GeAsSe, V_{Ge}[0] (site 1 of 2) in a sheet, 24 atoms per supercell
functional: r2SCAN+D3(BJ)
ionization potential (IP): 5.2 eV